Calculated properties

When the complex formed by a Zn-for-Al substitution and a C-for-O substitution (ZnAl–CO) in sapphire (Al2O3) (in its lowest form at each charge) is calculated with DFT (r2SCAN) (remark: the supercell may bias an open shell's anisotropy; not checked against measurements), the strain derivative of the defect formation energy, dE_f/dε, for biaxial tension in the (001) plane, q = +2, EF at the VBM is -157 meV/%, the rate of change of the formation energy with uniaxial-stress tensile strain along [100], q = +2, Fermi energy at the valence band edge, lowest value over orientations is -144 meV/% and the strain coefficient of the formation energy (tension positive) for uniaxial loading along [100] with free lateral relaxation, most positive over orientations, charge +2, Fermi level at EV is 32 meV/%.